crystal; space group; theory; remark; formation energy per atom [eV per atom]
monoclinic Ag2PdHg2Cl8; C2/m, monoclinic; HSE06; doubtful: it includes the strain energy of another functional's geometry; -0.65
Co2Ag; I4/mcm; MACE-MPA-0 (machine-learned potential); -; 0.74
rhombohedral Fe2Co2Si; R-3m, rhombohedral; PET-OMat-S (machine-learned potential); -; -0.28
orthorhombic BaPd2Zn5; Immm, orthorhombic; PBEsol; -; -0.33
tetragonal CuHfN2; I41/amd, tetragonal; PBEsol; -; -0.75
tetragonal V2Cu5Pd; P-4m2, tetragonal; LDA; -; 0.09
BeZnGe2As4; I-42m; WC; -; -0.14
hexagonal Ti4CdC3; P63/mmc, hexagonal; r2SCAN; -; -0.88
orthorhombic BiNbO4; Cmcm, orthorhombic; LDA; doubtful: it includes the strain energy of another functional's geometry; -2.28
hexagonal NbSn2; P6422, hexagonal; vdW-DF2; doubtful: it includes the strain energy of another functional's geometry; 0.37
orthorhombic Sn2AsP; Amm2, orthorhombic; PET-MAD-S 1.6 (machine-learned potential); -; -0.03
monoclinic La4NiPdSn8; Cm, monoclinic; r2SCAN; -; -0.77